We ran HSE06 ΔSCF on an O atom (bonded to 3 Al at 1.74 to 1.96 Å; 2.8 Å from the defect's centre; 2.2 Å into the amorphous Al2O3 from the interface) at an O vacancy with added S (charge 0; 0.1 Å into the amorphous Al2O3 from the interface) in a stack of amorphous Al2O3 film on amorphous InGaZn4O7 (remark: atoms' shifts narrowly missed their lab check; one small model of the interface; includes a wider rearrangement of the stack) and found that its core-level O 1s binding-energy shift (relative to the mean line inside the amorphous Al2O3 without the defect) is -0.77 eV.
When an O atom (in C11H19O2Ti; bonded to C and Ti) of the adsorbed product of the step O-Ti(C5Me5)(OMe)2* + H2O → O-Ti(C5Me5)(OH)(OMe)* + MeOH (earlier: Ti(C5Me5)(OMe)3 binds at O-H and loses OMe as MeOH) on hydroxylated anatase TiO2(001), with 4.7 terminal OH per nm² (coverage 0.78 per nm²) is calculated with r²SCAN+rVV10 (remark: the real surface's full reconstruction is left out; the product may have lower forms), the bond length O-C is 1.40 Å, the bond length O-Ti is 1.78 Å and the height above the adsorbate-free surface's top heavy atom is 1.5 Å.